GeSi5N8 (No. 6), neutral Kr interstitial, 28-atom cell, from the pure elements
functional: GGA-PBEsol
formation energy: 4.18 eV

TaNb5C2N4 (No. 1), neutral vacancy on the Nb sublattice (site 3 of 5), 24-atom cell, from the pure elements
functional: GGA-PBEsol
formation energy: 3.12 eV

distrontium copper trioxide (No. 71), neutral vacancy on the Sr sublattice, 30-atom cell, from the pure elements
functional: MACE-MPA-0 (machine-learned potential)
formation energy: 5.57 eV

KMo2AgC2 (No. 187), neutral vacancy on the C sublattice, 24-atom cell, from the pure elements
functional: LDA
remark: doubtful: it includes the strain energy of another functional's geometry
formation energy: 1.02 eV

NaCd3 (Fm-3m), neutral Cd vacancy (next to 8 Cd), 32-atom cell, Cd-rich
functional: PBE+D4
remark: doubtful: it includes the strain energy of another functional's geometry
formation energy: 1.06 eV

InGaO3 (No. 148), neutral In self-interstitial, 40-atom cell, from the pure elements
functional: GGA-PBEsol
formation energy: 5.87 eV

W2SSeTe2 (P3m1), neutral W vacancy (next to 3 S and 3 Te), 24-atom cell, from the pure elements
functional: LDA
remark: doubtful: it includes the strain energy of another functional's geometry
formation energy: 3.48 eV

Au3Ag3Sn2 (No. 187), neutral vacancy on the Sn sublattice (site 2 of 2), 24-atom cell, from the pure elements
functional: GGA-PBEsol
remark: doubtful
formation energy: 1.05 eV

Ge4SnSiN8 (No. 1), neutral Si-on-Ge antisite (site 3 of 4), 28-atom cell, from the pure elements
functional: SevenNet-l3i5+D3(BJ) (machine-learned potential)
formation energy: -2.25 eV

zirconium sulfocarbide MAX phase, neutral vacancy on the S sublattice, 32-atom cell, from the pure elements
functional: PET-MAD-S 1.6 (machine-learned potential)
formation energy: 4.37 eV

GaInN2 (No. 156), neutral In self-interstitial, 36-atom cell, from the pure elements
functional: GGA-PBEsol
formation energy: 7.15 eV

InAl2As3 (No. 156), neutral vacancy on the As sublattice (next to 3 Al and 1 In), 54-atom cell, from the pure elements
functional: LDA
remark: doubtful: it includes the strain energy of another functional's geometry
formation energy: 3.59 eV

In3Ga2P3As2 (No. 8), neutral Ga-on-In antisite (next to 1 As and 3 P), 30-atom cell, from the pure elements
functional: GGA-PBEsol
remark: doubtful: it includes the strain energy of another functional's geometry
formation energy: -0.08 eV

ferroelectric orthorhombic zirconium(IV) oxide, neutral vacancy on the O sublattice (3-fold site), 24-atom cell, O-rich
functional: r²SCAN
formation energy: 6.56 eV

rock-salt ZrN (Fm-3m), neutral N vacancy, 32-atom cell, N-rich
functional: revPBE
remark: doubtful: it includes the strain energy of another functional's geometry
formation energy: 3.30 eV

Si2GeSn (No. 156), neutral Si-on-Sn antisite, 36-atom cell, from the pure elements
functional: optB88-vdW
remark: doubtful: it includes the strain energy of another functional's geometry
formation energy: -0.62 eV